First-principles data

m-hafnium dioxide, (V(O) + Nb(Hf)) complex, charge -3, spin 1, on the O site with 3 Hf at a mean 2.08 Å, about C1 symmetry, nucleus: Hf with 6 O at 2.11 to 2.46 Å and 1 Nb at 2.78 Å, 2.78 Å from the atom with the most spin; PBEsol on HSE06 geometries (remark: hardly checked against measurements for such a metal; the ground state is unsure; the isotropic part lacks core polarization); isotropic hyperfine coupling constant of ¹⁷⁷Hf: 59.5 MHz; ¹⁷⁷Hf anisotropic hyperfine parameter b (A∥ = a + 2b): 3.98 MHz
amorphous oxide with a metal composition of In:Ga:Zn = 1:3:6, Ga atom (bonded to 4 O; 2.74 Å from the defect) at interstitial H (charge -1; as a hydroxyl; nearest metals Zn at 2.3 Å, Zn at 2.5 Å, Ga at 2.6 Å, Ga at 2.6 Å and Zn at 2.7 Å); LAK on r2SCAN geometries (remark: such values missed their lab check; a learned potential made the glass; it may ionize in a larger cell; metals trap two of the electrons, and in HSE06 such forms are almost never as stable as charge +1; the sign means little, as η is near 1); C_Q (e²qQ/h) of ⁷¹Ga: -8.7 MHz
amorphous InGaZnO4, reaction Ga-O + H2O → Ga-OH + H-O of one molecule with one Ga-O bond, at one 1.84 Å bond picked as typical, with the attacked Ga bonded to 4 O, and the leaving O to 2 Ga and 1 Zn at angles of 118° and 122° to the bond; transition-state theory on r2SCAN+rVV10 (remark: not checked against measurements; a learned potential made the glass; other bonds change too; the search is unsure in glasses with a metal; includes the molecule's move from another atom, where it may react more easily; the attacked bond doesn't fully break; no tunnelling or back reaction); log₁₀ of the elementary-step rate constant in s⁻¹ once the molecule has reached the bond, at 400 °C: 12.3; log₁₀ of the elementary-step rate constant in s⁻¹ once the molecule has reached the bond, at 900 °C: 12.7
Ta (tantalum metal) (space group Im-3m), P(i), p(P2) = 1 bar, compound formation neglected; RPBE on rescaled r2SCAN geometries (remark: not checked against measurements); log10 of the equilibrium concentration of dissolved P in atoms per host atom at 400 °C: -2.2; log10 of the equilibrium concentration of dissolved P in atoms per host atom at 800 °C: -3.1
NH2NH adsorbate on the Rh(111) slab with a pre-existing adlayer of 1.3 Cp rings/nm², surface cell area 1.57 nm²; rev-vdW-DF2 (remark: this method missed its lab check on clean surfaces; the clean surface's cell may differ in width); change in adsorbate binding energy from the clean surface (positive = weakened, negative = strengthened): 0.23 eV
oxidation by H2O2 in water of the Si-C bond of SiF3-CH2SiH3, a molecular model of SiC or SiCO, 3 extra explicit H2O, [etchant] = 1 M, multistep oxidation pathway; ωB97M-V/C-PCM//B3LYP-D4 (remark: this method missed its lab check; probably too high, as this functional overestimates saddles with a long O-O bond); maximum Gibbs energy rise from the reactants or any minimum to a later transition state at 25 °C: 137.8 kJ/mol; base-10 logarithm of the per-bond Eyring rate in s⁻¹ at 25 °C and an etchant concentration of 1 mol L⁻¹: -11.3
alpha-aluminium oxide, (Mg(Al) + Ca(Al)) complex, charge -1, spin 1/2, about C1 symmetry, nucleus: Ca with 6 O at 2.08 to 2.33 Å, part of the defect, 2.12 Å from the atom with the most spin; PBEsol on HSE06 geometries (remark: the isotropic part lacks core polarization); isotropic hyperfine coupling constant a_iso of ⁴³Ca: -7.78 MHz; anisotropic ⁴³Ca hyperfine constant b (A∥ = a + 2b): -4.79 MHz
the gas-phase reaction NH3 + SiCl(OSiH3)3 → HCl + Si(NH2)(OSiH3)3, second reactant: a molecular model of a chloride; surface modeled: silica; ωB97M-V//ωB97X-D3(BJ) (remark: not checked against measurements); reaction Gibbs free energy (T = 100 °C, p = 1 bar): 28.7 kJ/mol; reaction Gibbs free energy (T = 200 °C, p = 1 bar): 27.9 kJ/mol; reaction Gibbs free energy (T = 300 °C, p = 1 bar): 26.9 kJ/mol; reaction Gibbs free energy (T = 400 °C, p = 1 bar): 25.6 kJ/mol
polar Pca2₁ Hf0.5Zr0.5O2 with cation-site fractions of 3.12% Si and 3.12% Ce, relaxed lattice parameters and positions (zero stress), one Hf15Zr15SiCeO64 SQS, no configurational averaging; LDA; direction-averaged clamped-strain static permittivity: 23.4; ε_11^S (static, a = long axis): 20.6; ε_22^S (static): 25.0; static k value along the polar c axis at fixed strain: 24.5
Al(C2H5)3/Al3Ta(110) (Al termination, N(CH3)2 precoverage 2.9 nm⁻²), surface cell area 1.4 nm²; rev-vdW-DF2 (remark: this method missed its lab check on clean surfaces; it may split as it lands; an adsorbed state may be short-lived; it binds differently on the clean surface); change in adsorbate binding energy from the clean surface (positive = weakened, negative = strengthened): 0.78 eV
4H-carborundum, (Si(C) + F(C)) complex, lowest-energy configuration for each charge state; r2SCAN (remark: not checked against measurements); min eig(P_ij), elastic dipole tensor, q = +1, E_F − E_VBM = 0 (positive for expansion): 10.8 eV; middle eigenvalue of the elastic dipole tensor, charge state +1, E_F at the valence band maximum (positive for lattice expansion): 27.2 eV; largest principal elastic dipole component, q = +1, Fermi level referenced to and set at the VBM (positive sign for lattice dilation): 42.0 eV
adsorbate-free AlN(10-10), ordered monolayer of the sulfonic acid C10H5F17O3S (R-SO3H → RSO3* + H*, R = 1H,1H,2H,2H-perfluorodecyl, H* on a surface anion); optB88-vdW on rev-vdW-DF2 geometries (remark: this kind of calculation missed its lab check); SAM packing density with the lowest energy per adsorbate (2.16 vs 2.59 vs 3.24): 3.24 molecules/nm²
amorphous oxide with a metal composition of In:Ga:Zn = 1:1:4, Ga atom (bonded to 5 O; 3.84 Å from the defect) at an O vacancy (charge 0; the missing O was bonded to 4 Zn; nearest metals Zn at 1.6 Å, Zn at 1.7 Å, Zn at 1.8 Å, Zn at 1.8 Å and Ga at 3.5 Å); HSE06 on r2SCAN geometries (remark: such values missed their lab check; a learned potential made the glass); C_Q (e²qQ/h) of ⁷¹Ga: -24.2 MHz
amorphous oxide with a metal composition of In:Ga:Zn = 3:1:1, O atom (bonded to 2 In and 1 Ga; 2.74 Å from the defect) at interstitial H (charge -1; as H on metal; nearest metals In at 1.7 Å, Ga at 2.4 Å, Ga at 2.9 Å, In at 2.9 Å and In at 3.2 Å); r2SCAN (remark: not checked against measurements; a learned potential made the glass; usually not the lowest form at this charge; without the cell's charged background, about 0.2 eV higher per unit of positive charge; with the core hole its sign may differ); initial-state contribution to the O 1s binding energy shift from the average over O atoms in the defect-free film: -0.40 eV; initial-state ΔBE(O 1s) vs. the same atom without the defect: -0.43 eV
Ir(acac)3* -> Ir(CH3C(O)CC(CH3)O)(acac)2* + H* on Ir(211), CH3 precoverage 5.5 per nm², 1.82 nm² cell, acac: acetylacetonate; rev-vdW-DF2 (remark: this method missed its lab check on clean surfaces' barriers; any barrier to entering the layer is left out); apparent activation barrier, referenced to the gas-phase reactant: -0.11 eV
reactant complex of the gas-phase ligand exchange Al(CH3CH(CH3)O)(CH3)2 + In(CH3)3 → Al(CH3)3 + In(CH3CH(CH3)O)(CH3)2, singlet spin state; ωB97X-D3(BJ); relative entropy at 298 K and 1 bar (vs. separated reactants): -219.7 J/(mol K); Al–In bond length (additional bond between the reactants): 2.71 Å; Mayer bond order for the additional inter-reactant Al-In bond: 0.18; C–In bond length (additional bond between the reactants): 2.40 Å; Mayer bond order for the additional inter-reactant C-In bond: 0.42; Hirshfeld group charge Q of the atoms originating from the first reactant: -0.12 e
aqueous [Pb(C2H4NO2)(OH)(H2O)], distorted seesaw, singlet, ligand bound by 1 amine N and 1 carboxyl O; ligand, in any protonation state: glycinate; B3LYP-D4/C-PCM with no outer waters; max. harmonic vib. freq.: 3836 cm⁻¹
second saddle point for aqueous scission of the Si-N bond in Si(NH2)F2-N(SiH3)2 by HF in the presence of H3PO4 (silicon nitride cluster model), 3 further explicit waters, etchant at 1 mol/L, its parts already together, associative path; at this point: Si-O forms; B3LYP-D4/C-PCM; Si-N bond distance (bond to the leaving group): 1.728 Å; abs(ν_imag): 62 cm⁻¹; interatomic distance r(Si-O) for the developing bond: 2.957 Å; bond angle between the attacking and departing groups: 178 degrees
oxygen interstitial (O_i) in amorphous In-Zn oxide with In:Zn = 1:5; HISS (remark: a learned potential made the glass; not checked against measurements; it may sooner change its charge at most sites; a lower hop is often missed); standard deviation over sites of the lowest single-hop barrier (charge -2, the spare oxide ion moves on): 0.39 eV; standard deviation over sites of the lowest single-hop barrier (charge 0, the O-O bond passes to another pair of O): 0.24 eV
cubic cadmium(II) telluride, B(i); r2SCAN+rVV10 with HSE06 band edges (remark: a lower state may be missing; such peaks were too low in GaN); luminescence band maximum for radiative capture of an electron by the defect with charge +3: 0.49 eV
monolayer TaOI2 (NbOI2 type), undisplaced configuration, polar-phase lattice constants; r2SCAN (remark: not checked against measurements; it has no polar well); total energy with respect to the polar structure: 0.0 meV per 8-atom cell
gaseous C2F3, name: trifluorovinyl radical; binary-encounter-Bethe (BEB) theory on G0W0 levels//ωB97X-D3(BJ) (remark: not checked against measurements); electron-impact ionisation rate coefficient for Maxwellian electrons at kT = 2 eV: 6.3e-17 m³/s; electron-impact ionisation rate coefficient for Maxwellian electrons at kT = 3 eV: 6e-16 m³/s; electron-impact ionisation rate coefficient for Maxwellian electrons at kT = 5 eV: 4.7e-15 m³/s; electron-impact ionisation rate coefficient for Maxwellian electrons at kT = 10 eV: 3.1e-14 m³/s
pristine TiN(100), band of the Ti-N stretch of N bonded to Mo and five Ti (one mode per cell) at the reacting site after the step MoO2Cl2 → MoO2Cl* + Cl*, cell area 1.2 nm²; r2SCAN+rVV10 (remark: such values missed their lab check in r2SCAN+rVV10; the product may have lower forms); wave number (harmonic): 448 cm⁻¹
α-gallium(III) nitride, (Ca(Ga) + Ca(Ga)) complex, charge -1, spin 1/2, about Cs symmetry, nucleus: N with 4 Ga at 1.93 to 1.96 Å, 2.94 Å from the atom with the most spin, mean of 2 alike; HSE06; smallest-magnitude principal value of the ¹⁴N hyperfine tensor: 1.50 MHz; ¹⁴N principal hyperfine coupling constant (middle by magnitude): 1.52 MHz; largest-magnitude principal value of the ¹⁴N hyperfine tensor: 8.41 MHz; core spin-polarisation contribution to the ¹⁴N Fermi contact term: -2.18 MHz
zinc-blende Si0.5Ge0.5, Ag(Si), an ordered alloy, charge -2, spin 1/2, about C1 symmetry, nucleus: Ge with 3 Si at 2.37 to 2.39 Å and 1 Ag at 2.49 Å, with the most spin; DD-PBE0 on HSE06 geometries; Voronoi atomic spin population ρ: 0.221 electrons
reaction ScCp2Cl* → Sc(cyclo[CCHCHCHCH])CpCl* + H* on Al/Sc-terminated Al3Sc(111) precovered with 2.5 (Cp) per nm², surface cell area 2.03 nm²; r2SCAN+rVV10//rev-vdW-DF2 (remark: the same calculation in rev-vdW-DF2 missed its lab check on clean surfaces' barriers; an adsorbed state may be short-lived; the surface itself rearranges); transition-state energy relative to the adsorbed reactant: 1.18 eV
(101) surface of α-cristobalite SiO2 with 4.9 Q³ silanols per nm², reaction O-Si(SiCl3)Cl2* + NH3 → O-SiCl2(NH2)* + SiHCl3 (co-reactant's ligand exchange; following O-H* + Si2Cl6 → O-Si(SiCl3)Cl2* + HCl; the grafted Si is bonded to one O of the surface; SiCl3 = trichlorosilyl), 1.63 nm² supercell; HSE06-D3(BJ)//r2SCAN+rVV10; energy of the slab's lowest unoccupied state relative to the vacuum level after reaction and removal of any gas-phase product: -1.49 eV
Mo(C6H6)2 adsorbed on Si-terminated tetragonal MoSi2(112) precovered with 1.2 C6H6 per nm², surface cell area 1.65 nm²; optB88-vdW//rev-vdW-DF2 (remark: the same calculation in rev-vdW-DF2 missed its lab check on clean surfaces; an adsorbed state may be short-lived); adsorption energy, with more negative values meaning stronger binding: -1.21 eV; change in adsorbate binding energy from the clean surface (positive = weakened, negative = strengthened): -0.06 eV
a-In-Ga-O (cation ratio In:Ga = 1:5), Ga atom (with a share of the trapped electrons; neighbours O at 1.93, 1.98, 2.03 and 2.31 Å; nearest metal In at 2.86 Å; 1.43 Å from the defect) at an O vacancy (charge 0; the missing O was bonded to 1 In and 2 Ga; nearest metals Ga at 1.4 Å, In at 1.7 Å, Ga at 2.6 Å, Ga at 3.5 Å and Ga at 3.5 Å); r2SCAN (remark: a learned potential made the glass; includes a lasting rearrangement of the glass); number of s electrons gained within the atom's sphere on introducing the defect: 0.12
otherwise H-covered Si(110), reaction I* + H* → HI(g) (recombinative desorption) at two top atoms that face each other across a trough (Si-I and Si-H), 1.25 nm² cell; r2SCAN+rVV10 (remark: not checked against measurements); ΔE to the non-interacting products (reaction energy): 3.17 eV
clean AlAs(001)-c(4×4)β, reaction InCl(g) → InCl* (adsorption of a growth species), 1.28 nm² cell; RPBE//r2SCAN+rVV10 (remark: not checked against measurements; a bond of the slab itself opens); binding energy of the adsorbate (negative if bound): -0.04 eV
C-type yttrium(III) oxide, (V(Y) + V(O)) complex, charge 0, spin 1/2, on the Y site with 6 O at a mean 2.28 Å, about C1 symmetry, nucleus: O with 3 Y at 2.18 to 2.21 Å, 3.18 Å from the atom with the most spin; PBEsol on HSE06 geometries (remark: this charge is never the stable one); isotropic hyperfine interaction with the oxygen-17 nucleus: -4.76 MHz; anisotropic ¹⁷O hyperfine coupling constant b (A∥ = a + 2b): -11.0 MHz; e²qQ/h for ¹⁷O: -1.20 MHz; Voronoi atomic spin population ρ: 0.075 electrons